compound, space group, system, method, remark, result
ordered Sn0.5Si0.5, Pmma, "biaxial ε∥ = -1%, (010) plane", DFT (PBEsol), -, longest distance from Si to its first shell of neighbours 2.579 Å; strain normal to the (010) plane 1.055 %
spinel-type Fe2AlO4, -, "biaxial ε∥ = +0.75%, (111) plane", CHGNet 0.3.0 (machine-learned potential), "doubtful: the cells may differ in a second way, such as a distortion that only some of them made, so their differences needn't come from the stated change", volume 10.6 Å³/atom
SnSSe, P-3m1, "biaxial ε∥ = +1%, (0001) plane", PBE+D3(BJ), without LO-TO splitting, highest zone-center phonon frequency 314 cm-1
Sc2GeSiO7, Cm, -, DFT (PBE), -, mean electron effective mass 2.38 m_e